trinickel silicide (Pm-3m), vacancy-assisted Nb migration, replacing nickel, with a nickel-site vacancy as its partner by r²SCAN => Bader charge of Nb (at the transition state) 1.17 e, magnetic moment of Nb (at the transition state) 0 μB, relaxation volume (at the transition state) 8.3 Å³, shortest Nb-Ni distance (at the transition state) 2.48 Å, shortest Nb-Si distance (at the transition state) 2.56 Å
hafnium carbide (Fm-3m), Nb_i diffusion by r²SCAN => Bader charge of Nb (at the transition state) 1.16 e, magnetic moment of Nb (at the transition state) 0 μB, relaxation volume (at the transition state) 29.0 Å³, shortest Nb-C distance (at the transition state) 1.99 Å, shortest Nb-Hf distance (at the transition state) 2.26 Å